First-principles data

Within r2SCAN, C1 Fe1 Sc1 (Cmmm, orthorhombic) is found to have a nearest-neighbour bond length d(Fe–C) of 1.88 Å and a nearest-neighbour bond length d(Sc–C) of 2.24 Å.
Within r2SCAN, Cu2 Ge2 Tb1 (I4/mmm, tetragonal) is found to have a shear elastic modulus of 61.7 GPa, a Young's modulus (Y) of 156 GPa, a Poisson's coefficient ν of 0.27, a density of 8.59 g/cm^3, a bulk modulus of 112 GPa and an A^U of 0.09.
Bi1 O10 Ta1 W2 (Amm2, orthorhombic) was studied in r2SCAN, where its mean Bader atomic volume of bismuth equals 20.0 Å3, its mean Bader atomic volume of tantalum equals 9.1 Å3, its mean Bader atomic volume of tungsten equals 9.0 Å3 and its mean Bader atomic volume of oxygen equals 14.2 Å3.
La3In4Al2 (C2/m) was studied in r2SCAN, where its imaginary dielectric function ε_2 (interband only) at 0.5 eV equals 55, its imaginary dielectric function ε_2 (interband only) at 0.75 eV equals 36, its imaginary dielectric function ε_2 (interband only) at 1 eV equals 27, its imaginary dielectric function ε_2 (interband only) at 1.25 eV equals 27, its imaginary dielectric function ε_2 (interband only) at 1.5 eV equals 29 and its imaginary dielectric function ε_2 (interband only) at 2 eV equals 22.